r2SCAN run on m-hafnium(IV) oxide, C-Ca pair (CO–CaHf) (remark: the host may rearrange around C_O–Ca_Hf(+4)) finished: metastable (4+/3+) level relative to the valence band maximum = 2.29 eV